{"formula": "bare TiN(100)", "case": "Mo(CO)6 adsorbed on a full inhibitor layer of 2,2,6,6-tetramethyl-3,5-heptanedione (enol) (bound by Hthd → C11H19O2* + ½ H2; 1.7 per nm²), less one molecule per cell,, 1.78 nm² cell, gas at 10 Pa", "xc": "transition-state theory on r2SCAN+rVV10", "remark": "not checked against measurements; its electronic state is in doubt; with estimated vibrations", "log10 of the fractional coverage of physisorbed or chemisorbed intact molecules in equilibrium with the gas at 250 °C, not counting reactions": 0.0}
{"formula": "amorphous MoO3 with 4.1 OH per nm² (a model of molybdenum's native oxide)", "case": "reaction O-[C6H11]* + Ru(EtCp)2 → O-Ru(EtCp)* + [C6H11]EtCp (Ru(EtCp)2 = bis(ethylcyclopentadienyl)ruthenium) at a full inhibitor layer of 3-hexyne (bound by hexyne + H* → C6H11*; 2.7 per nm²), less one molecule per cell,, 1.46 nm² cell, gas at 10 Pa", "xc": "transition-state theory on optB88-vdW//r2SCAN+rVV10", "remark": "not checked against measurements; one patch of a glass that a learned potential made; with estimated vibrations", "lg(k/s⁻¹) for the reaction starting from the adsorbed state, 250 °C": -21.2}
{"formula": "α-cristobalite SiO2(101) at a coverage of 4.9 Cl nm⁻²", "case": "bis(ethylbenzene)molybdenum adsorbed, lateral cell area 1.63 nm², under 10 Pa of gas", "xc": "transition-state theory on HSE06-D3(BJ)//r2SCAN+rVV10", "remark": "not checked against measurements", "log10 of the fractional coverage of physisorbed or chemisorbed intact molecules in equilibrium with the gas at 250 °C, not counting reactions": -7.9}
{"formula": "clean copper (111) surface", "case": "reaction HfI4 → HfI3* + I* at a full inhibitor layer of butylphosphonic acid (bound by BuPO3H2 → PC4H10O3* + ½ H2; 5.4 per nm²), less one molecule per cell,, lateral cell area 1.48 nm², under 10 Pa of gas", "xc": "transition-state theory on optB88-vdW//r2SCAN+rVV10", "remark": "not checked against measurements; a lower path may exist; from a constrained structure, not a true saddle; the inhibitors move aside, over an unknown barrier; the reference layer relaxed to a lower form; the top may be a constrained point on the way into the layer; with estimated vibrations", "log10(net TOF / s⁻¹) at 150 °C, without competing reactions": -25.9, "log10(net TOF / s⁻¹) at 250 °C, without competing reactions": -21.3, "log10(net TOF / s⁻¹) at 350 °C, without competing reactions": -18.2}
{"formula": "hydroxyl-covered hexagonal La2O3(0001) (OH coverage 10.0 nm⁻²)", "case": "reaction C6H6N* + H* → aniline at a full inhibitor layer of aniline (bound by aniline + OH* → C6H6N* + H2O; 3.3 per nm²), slab cell with a surface area of 1.20 nm²", "xc": "transition-state theory on HSE06-D3(BJ)//r2SCAN+rVV10", "remark": "r2SCAN+rVV10 missed its lab check on layers' densities and losses; other bonds change too; the loss may only thin the layer; the slab has a lower form; the surface has many forms, and lower ones may exist", "log10(net TOF / s⁻¹) at 150 °C, without competing reactions": 0.0, "log10(net TOF / s⁻¹) at 250 °C, without competing reactions": 3.5, "log10(net TOF / s⁻¹) at 350 °C, without competing reactions": 5.8, "log10(net TOF / s⁻¹) at 450 °C, without competing reactions": 7.3}
{"formula": "bare W(110)", "case": "reaction MoCl5 → MoCl4* + Cl* at a full inhibitor layer of butylsilane (bound by SiH3(nBu) → SiC4H11* + ½ H2; 4.7 per nm²), 1.48 nm² cell, gas at 10 Pa", "xc": "transition-state theory on rev-vdW-DF2//r2SCAN+rVV10", "remark": "not checked against measurements; from a constrained structure, not a true saddle; its electronic state is in doubt; other bonds change too; the adsorbed precursor is ionized, so this holds only at about one per cell; the inhibitors move aside, over an unknown barrier; the top is only an upper limit; the top may be a constrained point on the way into the layer; with estimated vibrations", "log10(net TOF / s⁻¹) at 250 °C, without competing reactions": -2.7, "log10(net TOF / s⁻¹) at 400 °C, without competing reactions": -2.3, "log10(net TOF / s⁻¹) at 550 °C, without competing reactions": -2.0}
{"formula": "hydroxylated m-HfO2(-111) (2.3 terminal OH/nm², 2.3 bridging OH/nm²)", "case": "reaction O-[C3H9Si]* + Ru(EtCp)2 → O-Ru(EtCp)* + [C3H9Si]EtCp (Ru(EtCp)2 = bis(ethylcyclopentadienyl)ruthenium) at a full inhibitor layer of (dimethylamino)trimethylsilane (bound by SiMe3(NMe2) + H* → SiC3H9* + C2H7N; 3.1 per nm²), less one molecule per cell,, slab cell with a surface area of 1.31 nm²", "xc": "HSE06-D3(BJ)//r2SCAN+rVV10", "remark": "not checked against measurements; from a constrained structure, not a true saddle; the reference layer relaxed to a lower form", "saddle-point energy relative to the isolated reactants [eV]": 3.96, "energy barrier with respect to the adsorbed state [eV]": 4.76}
{"formula": "disordered RuO2 layer on Ru(0001), with 3.8 OH per nm² (a model of ruthenium's native oxide)", "case": "MoCl5 adsorbed on a full inhibitor layer of acetylacetone (enol) (bound by Hacac + OH* → C5H7O2* + H2O; 2.5 per nm²), 1.57 nm² cell", "xc": "transition-state theory on optB88-vdW//r2SCAN+rVV10", "remark": "not checked against measurements; its electronic state is in doubt; one patch of a glass that a learned potential made; with estimated vibrations", "Arrhenius E_a for molecular desorption at 400 °C [eV]": 1.78, "log10 of the molecular desorption rate constant in s⁻¹ at 250 °C": 1.9, "log10 of the molecular desorption rate constant in s⁻¹ at 400 °C": 5.7, "log10 of the molecular desorption rate constant in s⁻¹ at 550 °C": 8.1}
{"formula": "wz-CoO(0001) with 5.7 bridging OH nm⁻², as a model of the native oxide on cobalt", "case": "reaction C6H11O* + H2 → C6H12O + H* at a full inhibitor layer of 3-hexyne (bound by hexyne + H* → C6H11*; 2.8 per nm²), slab cell with a surface area of 1.40 nm²", "xc": "r2SCAN+rVV10", "remark": "this method missed its lab check on layers' densities and losses", "energy barrier with respect to the adsorbed state [eV]": 0.93, "saddle-point energy relative to the isolated reactants [eV]": 0.90, "reaction energy from the separated reactants to the adsorbed products [eV]": 0.87, "ΔE_rxn (separated reactants → separated products) [eV]": 1.87, "annealed-surface reaction energy, separated reactants to separated products [eV]": 1.58, "desorption energy of the gaseous by-product [eV]": 1.00}
{"formula": "Ge(100)-2×1:H, with a single H on every dimer atom", "case": "reaction Ge-H* + MoF6 → Ge-F* + MoHF5, slab cell with a surface area of 1.28 nm²", "xc": "rev-vdW-DF2//r2SCAN+rVV10", "remark": "r2SCAN+rVV10 missed its lab check on barriers; a higher saddle may lie on the way; an electron probably moves on adsorption; the path was followed in a higher electronic state", "energy barrier with respect to the adsorbed state [eV]": 1.02}
{"formula": "clean ruthenium (0001) surface", "case": "bis(cyclopentadienyl)ruthenium adsorbed on a full inhibitor layer of ethanol (bound by EtOH → C2H5O* + ½ H2; 5.7 per nm²), lateral cell area 1.57 nm², under 10 Pa of gas", "xc": "transition-state theory on rev-vdW-DF2//r2SCAN+rVV10", "remark": "not checked against measurements; with estimated vibrations", "log10 of the fractional coverage of physisorbed or chemisorbed intact molecules in equilibrium with the gas at 250 °C, not counting reactions": -8.8}
{"formula": "amorphous Al2O3 film surface with an areal OH density of 7.2/nm²", "case": "reaction [C6H5N]H* + ZnEt2 → [C6H5N]ZnEt* + C2H6 (ZnEt2 = diethylzinc) at a full inhibitor layer of aniline (bound by aniline + OH* → C6H6N* + H2O; 4.5 per nm²), less one molecule per cell,, slab cell with a surface area of 1.11 nm²", "xc": "optB88-vdW//r2SCAN+rVV10", "remark": "not checked against measurements; an unconfirmed saddle; crowded by its periodic images; one patch of a glass that a learned potential made; the slab has a lower form", "energy barrier with respect to the adsorbed state [eV]": 1.55}
{"formula": "distorted bare cubic TaN(100) surface", "case": "reaction Mo(PhEt)2 → C16H19Mo* + H* (by C-H scission, with the H going to the surface's N; Mo(PhEt)2 = bis(ethylbenzene)molybdenum), slab cell with a surface area of 1.54 nm²", "xc": "r2SCAN+rVV10", "remark": "a structure isn't fully relaxed; the ideal slab's distortion is peculiar to this cell", "q_Bader of the reacting Ta atom at the transition state [e]": 1.76, "q_Bader of the reacting N atom at the transition state [e]": -1.71, "q_Bader of the reacting C atom at the transition state [e]": -0.52, "q_Bader of the reacting H atom at the transition state [e]": 0.25}
{"formula": "hydroxylated monoclinic ZrO2(-111), with 4.5 bridging OH per nm², carrying the product of O-H* + Mo(NMe2)4 → O-Mo(NMe2)3* + HNMe2", "case": "reaction Mo(NMe2)3* + H2 → MoH(NMe2)2* + HNMe2 (with further changes of bonds), 1.33 nm² cell, gas at 10 Pa", "xc": "transition-state theory on rev-vdW-DF2//r2SCAN+rVV10", "remark": "not checked against measurements; a barrierless path may exist; a bond of the adsorbed molecule is much longer than in the gas; includes a rearrangement of the surface; the precursor's own reaction is doubtful", "Arrhenius activation energy referenced to the adsorbed state at 250 °C [eV]": 0.97, "lg(k/s⁻¹) for the reaction starting from the adsorbed state, 250 °C": 3.7}
{"formula": "molybdenum (110) surface with an ordered (2×1) oxygen adlayer in three-fold hollows at half-monolayer coverage", "case": "bis(ethylcyclopentadienyl)ruthenium adsorbed, slab cell with a surface area of 1.12 nm²", "xc": "r2SCAN+rVV10", "Δμ per cell on adsorption (positive for positive end outward) [e Å]": 0.51, "work function change ΔΦ on adsorption [eV]": -0.82, "zero-point correction to the adsorption energy, ΔE_ZPE [eV]": -0.01, "harmonic adsorption entropy at 250 °C and 1 bar [J/(mol K)]": -181}
{"formula": "NH2/H-terminated Si(100)-(2×1) (one of each per dimer, all NH2 on the same side of the dimer row)", "case": "reaction Si-H* + MoOCl4 → Si-MoOCl3* + HCl, lateral cell area 1.18 nm², under 10 Pa of gas", "xc": "transition-state theory on HSE06-D3(BJ)//r2SCAN+rVV10", "remark": "r2SCAN+rVV10 missed its lab check on sticking probabilities; an electron probably moves on adsorption; with estimated vibrations", "log10(net TOF / s⁻¹) at 150 °C, without competing reactions": 0.1, "log10(net TOF / s⁻¹) at 250 °C, without competing reactions": 2.3, "log10(net TOF / s⁻¹) at 350 °C, without competing reactions": 3.4, "log10(net TOF / s⁻¹) at 450 °C, without competing reactions": 3.0}
{"formula": "amorphous Si3N4 with 4.3 × 10¹⁴ F/cm² and 4.3 × 10¹⁴ NH/cm²", "case": "reaction N-H* + Ru(dmbd)(CO)3 → N-Ru(CO)3(dmbd·H)* (Ru(dmbd)(CO)3 = tricarbonyl(2,3-dimethylbutadiene)ruthenium), lateral cell area 1.16 nm², under 10 Pa of gas", "xc": "transition-state theory on ωB97M-V//r2SCAN+rVV10", "remark": "r2SCAN+rVV10 missed its lab check on sticking probabilities; its edge-sharing tetrahedra may be unusually reactive; one patch of a glass that a learned potential made; the slab has a lower form; with estimated vibrations", "lg(k/s⁻¹) for the reaction starting from the adsorbed state, 250 °C": -9.6}
{"formula": "clean iridium (111) surface", "case": "tricarbonyl(trimethylenemethane)ruthenium adsorbed on a full inhibitor layer of (dimethylamino)trimethylsilane (bound by SiMe3(NMe2) → SiC5H14N* + ½ H2; 1.9 per nm²), less one molecule per cell,, slab cell with a surface area of 1.59 nm²", "xc": "r2SCAN+rVV10", "minimum C(molecule)–Ir(surface) distance [Å]": 2.14, "vertical distance of the precursor's Ru above the undisturbed layer's highest heavy atom [Å]": -0.6, "Bader charge of the adsorbate [e]": -0.43}
{"formula": "amorphous TiO2 film surface with an areal OH density of 4.1/nm²", "case": "reaction O-H* + Mo(C6H6)2 → O-Mo(C6H6)(C6H6·H)*, slab cell with a surface area of 1.46 nm²", "xc": "r2SCAN+rVV10", "remark": "not checked against measurements; a structure isn't fully relaxed; one patch of a glass that a learned potential made", "reaction energy from the separated reactants to the adsorbed products [eV]": -1.05}
{"formula": "amorphous WO3 with 4.1 OH/nm² (model of the native oxide on W)", "case": "reaction MoCl5 → MoCl4* + Cl* at a full inhibitor layer of acetic acid (bound by AcOH + OH* → C2H3O2* + H2O; 3.4 per nm²), less one molecule per cell,, slab cell with a surface area of 1.46 nm²", "xc": "optB88-vdW//r2SCAN+rVV10", "remark": "not checked against measurements; one patch of a glass that a learned potential made", "reaction energy from the separated reactants to the adsorbed products [eV]": -1.37}
{"formula": "bare WC(0001), ending in W", "case": "reaction Ru(tmm)(CO)3 → C7H5O3Ru* + H* (by C-H scission; Ru(tmm)(CO)3 = tricarbonyl(trimethylenemethane)ruthenium), 0.88 nm² cell", "xc": "optB88-vdW//r2SCAN+rVV10", "remark": "r2SCAN+rVV10 missed its lab check on barriers", "saddle-point energy relative to the isolated reactants [eV]": -4.97}
{"formula": "4H-SiC(0001) slab with every top-layer silicon atom terminated by one OH group", "case": "reaction O-H* + Hf(MeCp)2Me(OMe) → O-Hf(MeCp)2Me* + MeOH (Hf(MeCp)2Me(OMe) = methoxo(methyl)bis(methylcyclopentadienyl)hafnium), slab cell with a surface area of 0.98 nm²", "xc": "ωB97M-V//r2SCAN+rVV10", "remark": "not checked against measurements; on the hexagonally stacked one of this polytype's two terraces", "ΔE_rxn (separated reactants → separated products) [eV]": 0.46}
{"formula": "GaN(0001) with 3/4 ML OH and 1/4 ML H2O on the top-layer Ga atoms", "case": "bis(ethylcyclopentadienyl)ruthenium adsorbed, lateral cell area 1.05 nm², under 10 Pa of gas", "xc": "transition-state theory on rev-vdW-DF2//r2SCAN+rVV10", "remark": "not checked against measurements; the polar slab has an unscreened field; the slab has a lower form", "log10 of the fractional coverage of physisorbed or chemisorbed intact molecules in equilibrium with the gas at 250 °C, not counting reactions": -8.1}
{"formula": "clean platinum (111) surface", "case": "reaction C4H10O3P* → C4H9O3P + H* at a full inhibitor layer of butylphosphonic acid (bound by BuPO3H2 → PC4H10O3* + ½ H2; 4.8 per nm²), slab cell with a surface area of 1.67 nm²", "xc": "transition-state theory on optB88-vdW//r2SCAN+rVV10", "remark": "r2SCAN+rVV10 missed its lab check on layers' densities and losses; the reference surface relaxed to a lower form", "forward Arrhenius activation energy at 250 °C [eV]": 0.76, "log10 of the forward rate coefficient in s⁻¹ at 250 °C": 5.9, "log k_b (base 10, backward reaction, s⁻¹) at 250 °C": 11.0}
{"formula": "hydrogen-passivated Si0.5Ge0.5(100)-(2×1) surface with a single H on every dimer atom", "case": "reaction Ge-H* + SiH3Cl → Ge-Cl* + SiH4, slab cell with a surface area of 1.22 nm²", "xc": "ωB97M-V//r2SCAN+rVV10", "remark": "not checked against measurements; one random arrangement of the alloy", "reaction energy from the separated reactants to the adsorbed products [eV]": -0.11, "ΔE_rxn (separated reactants → separated products) [eV]": 0.12, "desorption energy of the gaseous by-product [eV]": 0.22}
{"formula": "hydroxylated (0001) face of hexagonal wurtzite ZnO with OH in bridging positions at 5.6 groups per nm²", "case": "reaction MoO2Cl2 → MoO2Cl* + Cl* at a full inhibitor layer of aniline (bound by aniline + OH* → C6H6N* + H2O; 4.9 per nm²), less one molecule per cell,, lateral cell area 1.44 nm², under 10 Pa of gas", "xc": "transition-state theory on rev-vdW-DF2//r2SCAN+rVV10", "remark": "not checked against measurements; from a constrained structure, not a true saddle; in the adsorbed product the ligand only bridges to the surface; other bonds change too; the polar slab has an unscreened field; the product can fall back, so it assumes a further step that takes 1 s; the top may be a constrained point on the way into the layer; the top of the way in, as none of the reaction's own was located; with estimated vibrations", "log10(net TOF / s⁻¹) at 250 °C, without competing reactions": -4.6, "log10(net TOF / s⁻¹) at 400 °C, without competing reactions": -5.6, "log10(net TOF / s⁻¹) at 550 °C, without competing reactions": -7.1}